Calculated properties

At the r2SCAN level, tetragonal Ta3Ir4Al in P4/mmm shows an unscreened Drude plasma frequency ħω_p of 6.63 eV, a minimum Drude plasma frequency over polarization directions of 5.83 eV, a solar absorptance αs (opaque) of 42 %, a T_vis of a 10 nm film of 21 %, a spectral width of the hyperbolic regime of 0.00 eV and a mean imaginary dielectric constant ε₂ due to interband transitions at wavelengths of 800 to 2500 nm of 15.